{"compound": "Ag2CdSiS2Se2", "space_group": "C2", "system": "-0.8% uniaxial strain along [010]", "method": "HSE06", "theoretical direct band gap [eV]": 1.867, "hole effective mass mh* harmonically averaged over directions [m_e]": 0.992, "strain energy [meV/atom]": 0.170, "uniaxial stress σ (positive in tension) [GPa]": -0.257}
{"compound": "Hf1 O4 Pt1", "space_group": "Cmmm", "system": "Cmmm starting structure", "method": "LDA", "theoretical direct band gap [eV]": 0.434}
{"compound": "Cl4 H1 Li5", "space_group": "I4/mmm", "method": "PBEsol", "theoretical direct band gap [eV]": 4.565}
{"compound": "Hf3TiO8", "space_group": "Pm-3m", "method": "evGW0@r²SCAN", "theoretical direct band gap [eV]": 3.452}